{"formula": "bare C54-TiSi2(001) versus methylated amorphous SiO2 (a model of SiOCH), with 2.8 Si-CH3 and 1.4 OH per nm²", "case": "initial uptake of tricarbonyl(2,3-dimethylbutadiene)ruthenium with no inhibitor, P_prec = 10 Pa", "xc": "transition-state theory on optB88-vdW//r2SCAN+rVV10 (no better than guessing on published processes)", "remark": "r2SCAN+rVV10 missed its lab check on sticking probabilities; first steps on ideal surfaces, not a film's selectivity; one patch of a glass that a learned potential made; the slab has a lower form; the slab may have a lower form; this approach missed its lab check on selectivity; uptake on SiOCH may be too low; uptake on TiSi2(001) may be too high", "log10 of the uptake rate on TiSi2(001) over that on SiOCH (150 °C)": 10.5}
{"formula": "amorphous Ga2O3", "case": "O atom (bonded to 3 Ga; 3.06 Å from the defect) at an O vacancy (charge 0; the missing O was bonded to 3 Ga; nearest metals Ga at 1.1 Å, Ga at 1.7 Å, Ga at 2.6 Å, Ga at 3.1 Å and Ga at 3.5 Å)", "xc": "HSE06 on r2SCAN geometries", "remark": "such values missed their lab check; a learned potential made the glass", "quadrupole coupling C_Q of ¹⁷O [MHz]": 5.92}
{"formula": "indium phosphide", "sg": "F-43m", "case": "C_In at the P core of the 30° Shockley partial dislocation, Burgers vector 1/6⟨112⟩, line along ⟨110⟩, glide plane (111), core structure: glide set, with its core atoms paired along the line, one defect per 16.7 Å of line", "xc": "r²SCAN", "distance from C to its nearest atom (in the bulk, charge +1) [Å]": 1.99, "Löwdin charge of C (in the bulk, charge +1) [e]": -0.42}
{"formula": "H-covered Si(001)-(2×1) with rebonded SB step edges, apart from the reacting sites", "case": "reaction SiHCl3(g) → SiCl3* + H* (dissociative adsorption) at the two atoms of the upper terrace's last dimer (bare Si and bare Si), periodic surface cell, 4.73 nm²", "xc": "rev-vdW-DF2//r2SCAN+rVV10", "remark": "not checked against measurements", "adsorption energy before reaction (negative if bound) [eV]": -0.34, "reaction energy (from the separated reactants to the product) [eV]": -2.28}
{"formula": "amorphous InGaZnO4 (cooled at 270 K/ps)", "case": "Zn atom (bonded to 3 O; to 4 O without the defect; 1.98 Å from the defect) at an O vacancy (charge 0; the missing O was bonded to 2 In and 2 Zn; nearest metals In at 1.4 Å, Zn at 2.0 Å, Zn at 2.0 Å, Zn at 3.3 Å and Ga at 3.3 Å)", "xc": "r²SCAN", "remark": "such values missed their lab check; a learned potential made the glass; the structure isn't a minimum in HSE06; includes a lasting rearrangement of the glass; the sign means little, as η is near 1", "quadrupole coupling C_Q of ⁶⁷Zn [MHz]": 18.4, "field-gradient asymmetry η": 0.94}
{"formula": "thermal ALD of Ni2Si on Ni-terminated δ-Ni2Si(100) (axes b < a < c) from Ni(iPr-dad)2, then SiH4", "case": "doses: 10 Pa for 2 s then 100 Pa for 10 s, with 5 s purges, iPr-dad: 1,4-diisopropyl-1,4-diazabutadiene", "xc": "a mean-field microkinetic model on rev-vdW-DF2 (worse than guessing on published processes)", "remark": "this model missed its lab check; growth from the precursor alone may be false; the model has no sink for the precursor's carbon, so any that stays limits growth; saturation is unsure, as dense layers rebuild the surface; self-limited growth, off the film's composition, with solid C favoured", "net Ni growth per cycle (200 °C) [atoms/nm²]": 0.20, "net Si growth per cycle (200 °C) [atoms/nm²]": 0.40}
{"formula": "gas-phase dissociative electron attachment e⁻ + MoCp2H → MoCp2 + H⁻", "xc": "r2SCAN-D4//ωB97X-D3(BJ)", "remark": "not checked against measurements", "thermochemical threshold energy at 0 K [eV]": 1.99}
{"formula": "Rb2Hg7", "sg": "P-3m1", "case": "cell and coordinates from the r²SCAN meta-GGA", "xc": "LAK + Boltzmann transport with a constant mean free path", "remark": "the same calculation in r2SCAN missed its lab check", "ordinary weak-field Hall coefficient at 295 K (negative if electron-like) (field along a) [×10⁻¹⁰ m³/C]": -6.29, "ordinary weak-field Hall coefficient at 295 K (negative if electron-like) (field along c) [×10⁻¹⁰ m³/C]": 2.40, "ordinary weak-field Hall coefficient at 295 K (negative if electron-like) (averaged over directions) [×10⁻¹⁰ m³/C]": -3.40}
{"formula": "Al-doped rutile TiO2 with 2 Al replacing Ti and 1 O vacancy per 16 formula units", "case": "lowest arrangement found, (101) film strained 50% of the way to the lattice of IrO2, space group P1, the ideal rutile cell's axes, single domain at 0 K and fixed strain", "xc": "GGA-PBEsol", "remark": "the same calculation in r2SCAN+rVV10 missed its lab check; the rutile cell can't hold a distortion that may lower it; functionals give different space groups; for one orientation of the dopants; seems to include a switch that may be irreversible; the cell is polar, so this may be a frozen ferroelectric's response; r2SCAN+rVV10 missed a lab check of how strain shifts anatase's soft mode; undoped rutile TiO2 comes out much too soft", "polarization induced by 1 MV/cm (normal to the film, in the softer sense) [μC/cm²]": 29.22, "energy density stored at 1 MV/cm (normal to the film, in the softer sense) [J/cm³]": 4.99}
{"formula": "cluster of 5 Ru atoms on the clean W termination of WC(0001)", "case": "prior to any reaction with the substrate", "xc": "RPBE", "remark": "the same calculation in r2SCAN+rVV10 missed its lab check", "energy of the heaped or upright form less the flat-lying form [eV]": 2.57}
{"formula": "MoO2(NH)Br2(a) + H(a) → MoO2(NH)Br(a) + HBr(a) step on a β-Mo2N(001) slab with both Mo and N in the terminating layer", "xc": "harmonic transition-state theory on rev-vdW-DF2", "remark": "this method missed its lab check on barriers; the program warned about an electronic state; close to its periodic image, so may depend on the cell's size; only an estimate, as no saddle converged", "log10 of the backward rate constant in s⁻¹ (300 °C, per site at unit coverages)": 7.0}
{"formula": "the gas-phase dissociation Ni(C2Me2)(CO)3⁻ (in loosely held pieces) → Ni(C2Me2)(CO)2⁻ + CO", "case": "C2Me2: 2-butyne", "xc": "ωB97M-V//ωB97X-D3(BJ)", "remark": "not checked against measurements; the double hybrid and the other functionals disagree", "dissociation energy at 0 K [eV]": 0.89}